First-principles data

1. organosilicate glass (SiCOH) with CH2 as a quarter of its bridges (modelled as Si32C16O48H32), reaction Si-O + HCl → Si-Cl + H-O of one molecule with one Si-O bond, at one 1.63 Å bond picked as typical, with the attacked Si bonded to 3 O and 1 C, and the leaving O to 2 Si at an angle of 140° to the bond: transition-state theory on r2SCAN+rVV10 (remark: not checked against measurements; the glass is a bond-switching model; the attacked bond doesn't fully break; no tunnelling or back reaction) log10 of the prefactor in s⁻¹ (including the zero-point term, 25 °C) 11.2, log10 of the rate constant in s⁻¹ (once the molecule is beside the bond, 400 °C) -1.5, log10 of the rate per bond in s⁻¹ (in equilibrium with the gas at 1 bar, 400 °C) -6.0, log10 of the prefactor in s⁻¹ (including the zero-point term, 400 °C) 11.8, log10 of the rate constant in s⁻¹ (once the molecule is beside the bond, 900 °C) 4.4, log10 of the rate per bond in s⁻¹ (in equilibrium with the gas at 1 bar, 900 °C) -1.0
2. a-SiN:H with 20 at.% H (Si₄₄N₆₂H₂₆ model), reaction Si-N + H2O → Si-OH + H-N of one molecule with one Si-N bond, at one 1.76 Å bond picked as typical, with the attacked Si bonded to 4 N, and the leaving N to 3 Si at angles of 120° and 122° to the bond: transition-state theory on r2SCAN+rVV10 (remark: not checked against measurements; the glass is a bond-switching model; the attacked bond doesn't fully break; no tunnelling or back reaction) log10 of the prefactor in s⁻¹ (including the zero-point term, 900 °C) 12.9
3. a-SiO₂ with OH:Si = 1:6 (Si₃₆O₇₅H₆ cell), reaction Si-O + NH3 → Si-NH2 + H-O of one molecule with one Si-O bond, at one 1.63 Å bond picked for a low transition state, with the attacked Si bonded to 4 O, and the leaving O to 2 Si at an angle of 138° to the bond: transition-state theory on r2SCAN+rVV10 (remark: not checked against measurements; the glass is a bond-switching model; rough, as the saddle's unstable mode wasn't resolved; no tunnelling or back reaction) log10 of the prefactor in s⁻¹ (including the zero-point term, 900 °C) 12.5
4. organosilicate glass (SiCOH) with one methyl group to each Si (modelled as Si22C22O33H66), reaction Si-O + HF → Si-F + H-O of one molecule with one Si-O bond, at one 1.62 Å bond picked as typical, with the attacked Si bonded to 3 O and 1 C, and the leaving O to 2 Si at an angle of 150° to the bond: transition-state theory on r2SCAN+rVV10 (remark: not checked against measurements; the glass is a bond-switching model; no tunnelling or back reaction) log10 of the prefactor in s⁻¹ (including the zero-point term, 900 °C) 12.2
5. glassy Si₂N₂O, reaction Si-O + NH3 → Si-NH2 + H-O of one molecule with one Si-O bond, at one 1.61 Å bond picked as typical, with the attacked Si bonded to 1 O and 3 N, and the leaving O to 2 Si at an angle of 163° to the bond: transition-state theory on r2SCAN+rVV10 (remark: not checked against measurements; a learned potential made the glass; other bonds change too; the highest of 2 saddles; includes the molecule's move from another atom, where it may react more easily; a higher saddle may lie on the way; no tunnelling or back reaction) log10 of the prefactor in s⁻¹ (including the zero-point term, 25 °C) 15.2, log10 of the rate constant in s⁻¹ (once the molecule is beside the bond, 400 °C) -13.1, log10 of the prefactor in s⁻¹ (including the zero-point term, 400 °C) 14.1, log10 of the rate constant in s⁻¹ (once the molecule is beside the bond, 900 °C) -1.8, log10 of the prefactor in s⁻¹ (including the zero-point term, 900 °C) 13.9
6. amorphous Na2Si2O5, reaction Na-O + H2O → Na-OH + H-O of one molecule with one Na-O bond, at one 2.48 Å bond picked for a low transition state, with the attacked Na bonded to 4 O, and the leaving O to 1 Si and 3 Na at angles of 96°, 120° and 121° to the bond: transition-state theory on r2SCAN+rVV10 (remark: not checked against measurements; a learned potential made the glass; other bonds change too; leaves out any barrier to the bond's final parting; no tunnelling or back reaction) log10 of the prefactor in s⁻¹ (including the zero-point term, 25 °C) 13.0, log10 of the prefactor in s⁻¹ (including the zero-point term, 400 °C) 13.1, log10 of the prefactor in s⁻¹ (including the zero-point term, 900 °C) 13.2
7. low-k organosilicate glass (SiCOH) with a 1:3 CH3:Si ratio (Si₃₀C₁₀O₅₅H₃₀ supercell), reaction Si-CH3 + NH3 → Si-NH2 + CH4 of one molecule with one Si-CH3 bond, at one 1.83 Å bond picked as typical, with the attacked Si bonded to 3 O and 1 C, and the leaving C to 3 H and 1 Si at angles of 110°, 111° and 111° to the bond: transition-state theory on r2SCAN+rVV10 (remark: not checked against measurements; the glass is a bond-switching model; no tunnelling or back reaction) log10 of the prefactor in s⁻¹ (including the zero-point term, 900 °C) 11.1
8. organosilicate glass (SiCOH) with two methyl groups to three Si (modelled as Si27C18O45H54), reaction Si-CH3 + HF → Si-F + CH4 of one molecule with one Si-CH3 bond, at one 1.84 Å bond picked for a low product, with the attacked Si bonded to 3 O and 1 C, and the leaving C to 3 H and 1 Si at angles of 107°, 112° and 113° to the bond: transition-state theory on r2SCAN+rVV10 (remark: not checked against measurements; the glass is a bond-switching model; no tunnelling or back reaction) log10 of the prefactor in s⁻¹ (including the zero-point term, 25 °C) 14.0, log10 of the rate constant in s⁻¹ (once the molecule is beside the bond, 400 °C) 0.7, log10 of the rate per bond in s⁻¹ (in equilibrium with the gas at 1 bar, 400 °C) -4.5, log10 of the prefactor in s⁻¹ (including the zero-point term, 400 °C) 13.1, log10 of the rate constant in s⁻¹ (once the molecule is beside the bond, 900 °C) 5.7, log10 of the rate per bond in s⁻¹ (in equilibrium with the gas at 1 bar, 900 °C) -0.1